Formula; Symmetry; Case; Method; Remark; Result; expt.
tetragonal Hf1 Ni5 Sc4; P4/mmm, #123; -; r²SCAN; -; "a-axis length 3.143 Å; lattice parameter c 15.89 Å"; -
rhombohedral C2 Ta1 Ti3; R3̄m, #166; B substituting for C (B_C) (next to 6 Ti), 1 in 8; r²SCAN; -; "a-axis length 6.217 Å; lattice parameter c 14.47 Å; ⟨d⟩ from the doped site to its 6 NNs 2.159 Å; volume change per atom 0.644 %"; -
double perovskite MgLa₂GeO₆; -; Ba substituting for La (Ba_La), 1 in 6; r²SCAN; -; "a-axis length 5.542 Å; lattice parameter c 13.43 Å; ⟨d⟩ from the doped site to its 3 NNs 2.651 Å; volume change per atom 1.493 %"; -
cubic Co1 Fe1 In1 Zr1; F4̄3m, #216; Ta substituting for Zr (Ta_Zr), 25% Ta; r²SCAN; -; "a-axis length 6.185 Å; ⟨d⟩ from the doped site to its 8 NNs 2.615 Å; volume change per atom -1.531 %"; -
tetragonal Ba1 Pd2 Sn2; P4/nmm, #129; -; r²SCAN; -; "a-axis length 4.781 Å; lattice parameter c 10.72 Å; theoretical density 7.965 g/cm3; average nearest-neighbour interatomic distance 2.892 Å; minimum distance between any two atoms 2.698 Å"; -
cubic Cu3 Fe4 O12 Tm1; Im3̄, #204; Ni substituting for Cu (Ni_Cu), 1 in 6; GGA-PBEsol; -; "a-axis length 7.070 Å; ⟨d⟩ from the doped site to its 4 NNs 1.843 Å; volume change per atom -0.325 %"; -
monoclinic Au1 Cu2 Pd3 Sn8; Pm, #6; -; r²SCAN; doubtful: the k-mesh, or the interpolation on it, may be too coarse; "a-axis length 7.558 Å; unit cell dimension b 4.309 Å"; -
monoclinic Ag2 S3 Si1; P2₁/c, #14; -; r²SCAN; -; "a-axis length 6.641 Å; unit cell dimension b 6.656 Å; lattice parameter c 13.23 Å; conventional-cell β 118.1 degrees"; -
orthorhombic Rb3 S2 Se2 Ta1; Fmm2, #42; -; HSE; -; "a-axis length 10.45 Å; unit cell dimension b 12.76 Å; lattice parameter c 8.526 Å"; -
cubic Ag1 Sc1 Zn2; F4̄3m, #216; -; r²SCAN; -; a-axis length 6.424 Å; -
orthorhombic Al1 Pd2; Pnma, #62; -; r²SCAN; -; "a-axis length 5.414 Å; unit cell dimension b 4.072 Å; lattice parameter c 7.804 Å; theoretical density 9.260 g/cm3; average nearest-neighbour interatomic distance 2.548 Å; minimum distance between any two atoms 2.546 Å"; density = 9.339 g/cm³ (X-ray)
triclinic In3 La3 Rh2; P1̄, #2; -; r²SCAN; -; "a-axis length 4.849 Å; unit cell dimension b 5.181 Å; lattice parameter c 8.775 Å"; -